Computed values

GGA-PBE predicts that a (100)-oriented Pb4AuRh surface [I422] (film 10.4 angstroms in thickness) has a density of states N(E) averaged over approximately E_F ± 0.2 eV of 0.544 states/eV per atom. GGA-PBEsol predicts that Sn2In2Au [Fmm2] has a bulk elastic modulus of 56 GPa.